DFT results

orthorhombic BaZnOS(100) slab in No. 29, 6.2 Å thick layer | HSEsol (remark: doubtful: differences from other cells or methods may come from unequal k-meshes, smearings or other settings) | calculated band gap 3.3 eV; vs experimental value: bulk BaZnOS (orthorhombic): band gap = 3.9 eV